Formula  Space group  Case  Theory  Result
PbSi5  Fmm2  at 0.5 GPa  GGA-PBEsol  average DOS within approximately ±0.4 eV of the Fermi level 0.136 states/eV per atom
MnNi5Ga4  P4/mmm, No. 123  at p = 20 GPa  WC  magnetization M 0.41 μB/atom
Ta3FeCo7Sn  R3m, No. 160  at p = 12 GPa  GGA-PBEsol  average DOS within approximately ±0.4 eV of the Fermi level 1.231 states/eV per atom; spin polarization around the Fermi energy -17.88 %; maximum spin magnetic moment on a single atom 1.359 μB
MgZnC  P-43m, No. 215  -  r²SCAN0  optical transition energy (median) 6.281 eV